Computed values

Q: What does DD-RSH-CAM give for interstitial W in orthorhombic Sb2Se3 (space group Pnma) (remark: the guest may have taken a host atom's site)?
A: The distance from the W atom to its nearest neighbour, Se (charge +2) is 2.42 Å.